First-principles data

dhcp Pd, (0001)-oriented surface, film 11.3 angstroms in thickness / PBE / near-Fermi-level density of states (DOS, window half-width ≈ 0.2 eV) 2.377 states/eV per atom
B1 ZrN, (0 0 1)-oriented surface, film 13.7 angstroms in thickness / PBE / near-Fermi-level density of states (DOS, window half-width ≈ 0.2 eV) 0.291 states/eV per atom
InBTeF4 in F-43m / r2SCAN+SOC (remark: doubtful) / near-Fermi-level density of states (DOS, window half-width ≈ 0.2 eV) 0.077 states/eV per atom
orthorhombic ScZrGa2Ge2 (scandium zirconium gallium germanide) in Amm2, (0 1 0)-oriented surface, film 5.8 angstroms in thickness / r2SCAN (remark: doubtful) / near-Fermi-level density of states (DOS, window half-width ≈ 0.2 eV) 0.464 states/eV per atom
monoclinic IrCu5Al4 intermetallic in C2/m, (0 1 0)-oriented surface, film 4.0 angstroms in thickness / r2SCAN / near-Fermi-level density of states (DOS, window half-width ≈ 0.2 eV) 0.557 states/eV per atom
cubic Fe in Fm-3m, (1 1 0)-oriented surface, film 3.6 angstroms in thickness / LDA (remark: doubtful) / near-Fermi-level density of states (DOS, window half-width ≈ 0.2 eV) 2.264 states/eV per atom
tetragonal MoGeSi in I4mm / LDA / near-Fermi-level density of states (DOS, window half-width ≈ 0.2 eV) 0.123 states/eV per atom / polycrystalline shear modulus in the Voigt-Reuss-Hill approximation 164.9 GPa / VRH-averaged elastic modulus E 390.0 GPa / C11 376.3 GPa / C12 127.9 GPa / C13 99.11 GPa
monoclinic WNbGe2Si2 in C2/m, (1 0 0)-oriented surface, film 16.3 angstroms in thickness / r2SCAN+rVV10 / near-Fermi-level density of states (DOS, window half-width ≈ 0.2 eV) 0.421 states/eV per atom
cubic Mn in Fm-3m, (1 1 0)-oriented surface, film 8.7 angstroms in thickness / PBE (remark: doubtful) / near-Fermi-level density of states (DOS, window half-width ≈ 0.2 eV) 1.536 states/eV per atom
tetragonal TiVMnFe intermetallic in P4mm / PBE (remark: doubtful) / near-Fermi-level density of states (DOS, window half-width ≈ 0.2 eV) 0.286 states/eV per atom
orthorhombic WTiO4 (tungsten titanium oxide) in Cmmm, (0 1 0)-oriented surface, film 10.3 angstroms in thickness / PBEsol / near-Fermi-level density of states (DOS, window half-width ≈ 0.2 eV) 0.654 states/eV per atom
orthorhombic RuB2 (ruthenium boride) in Pmmn / WC / near-Fermi-level density of states (DOS, window half-width ≈ 0.2 eV) 0.211 states/eV per atom
orthorhombic Ca3GaAl2Sb (calcium gallium aluminum antimonide) in Imm2, (1 0 0)-oriented surface, film 8.6 angstroms in thickness / PBE / near-Fermi-level density of states (DOS, window half-width ≈ 0.2 eV) 0.412 states/eV per atom
orthorhombic TaMo2 intermetallic in Fmmm / optB86b-vdW / near-Fermi-level density of states (DOS, window half-width ≈ 0.2 eV) 0.510 states/eV per atom / ⟨vF⟩ 7.797 10⁵ m/s
CoNiGeSi in Pmc21 / PBEsol / near-Fermi-level density of states (DOS, window half-width ≈ 0.2 eV) 0.336 states/eV per atom
hexagonal MoRuN2 (molybdenum ruthenium nitride) in P63/mmc, (11-20)-oriented surface, film 5.7 angstroms in thickness / PBEsol / near-Fermi-level density of states (DOS, window half-width ≈ 0.2 eV) 0.606 states/eV per atom
Mg3Cd intermetallic, (111)-oriented slab, thickness ≈ 8 Å / PBE+D3 (remark: doubtful) / near-Fermi-level density of states (DOS, window half-width ≈ 0.2 eV) 0.534 states/eV per atom
TiVCo2Si2 in Pmn21, (100) surface, 5.4 Å film / PBE / near-Fermi-level density of states (DOS, window half-width ≈ 0.2 eV) 1.132 states/eV per atom
tetragonal BaNiS2 (barium nickel sulfide) in P4/nmm / r2SCAN / near-Fermi-level density of states (DOS, window half-width ≈ 0.2 eV) 0.403 states/eV per atom
GaSn intermetallic, (100)-oriented slab, approx. thickness 11 Å, Pb instead of the outermost Sn / PBE / near-Fermi-level density of states (DOS, window half-width ≈ 0.2 eV) 0.558 states/eV per atom
TiNbO4 (titanium niobium oxide), (100)-oriented slab, ~10 Å thick ({110} of the parent tetragonal lattice) / RPBE (remark: doubtful: a missing or small moment may come from starting with too little spin, or none) / near-Fermi-level density of states (DOS, window half-width ≈ 0.2 eV) 0.414 states/eV per atom
tetragonal YTi2Ga4 intermetallic in I4/mmm, (1 0 1)-oriented surface, film 8.3 angstroms in thickness / LDA / near-Fermi-level density of states (DOS, window half-width ≈ 0.2 eV) 0.781 states/eV per atom
FeCo2Ni2 intermetallic, (100)-oriented slab, thickness ≈ 11 Å, indices referred to the ordered cell / PBE / near-Fermi-level density of states (DOS, window half-width ≈ 0.2 eV) 1.163 states/eV per atom / spin polarization P close to the Fermi level -72.94 % / largest on-site spin moment 2.663 Bohr magnetons
tetragonal WMoSi4 (tungsten molybdenum silicide) in I41/amd, (0 0 1)-oriented surface, film 11.7 angstroms in thickness / PBE / near-Fermi-level density of states (DOS, window half-width ≈ 0.2 eV) 0.384 states/eV per atom
tetragonal CoGa2 intermetallic in P4/mmm / vdW-DF-cx / near-Fermi-level density of states (DOS, window half-width ≈ 0.2 eV) 0.468 states/eV per atom / ⟨vF⟩ 4.909 10⁵ m/s
3R-CaSi2 in R-3m, (10-11)-oriented surface, film 12.9 angstroms in thickness / r2SCAN / near-Fermi-level density of states (DOS, window half-width ≈ 0.2 eV) 0.392 states/eV per atom
cubic TiCo2Be intermetallic in Fm-3m, (1 1 0)-oriented surface, film 7.9 angstroms in thickness / PBEsol / near-Fermi-level density of states (DOS, window half-width ≈ 0.2 eV) 0.659 states/eV per atom
orthorhombic AuCoGeSi in Pmn21 / PBEsol / near-Fermi-level density of states (DOS, window half-width ≈ 0.2 eV) 0.380 states/eV per atom
monoclinic FeNiS4 (iron nickel sulfide) in P2/m / optB88-vdW / near-Fermi-level density of states (DOS, window half-width ≈ 0.2 eV) 0.556 states/eV per atom
B2 RhAl in Pm-3m, (110) surface, 17.0 Å film / PBE / near-Fermi-level density of states (DOS, window half-width ≈ 0.2 eV) 0.304 states/eV per atom
T′-La2CuO4 in I4/mmm, (100) surface, 4.0 Å film / optB88-vdW / near-Fermi-level density of states (DOS, window half-width ≈ 0.2 eV) 0.223 states/eV per atom
tetragonal TiCd intermetallic in P4/nmm, (1 0 0)-oriented surface, film 10.0 angstroms in thickness / PW91 / near-Fermi-level density of states (DOS, window half-width ≈ 0.2 eV) 0.989 states/eV per atom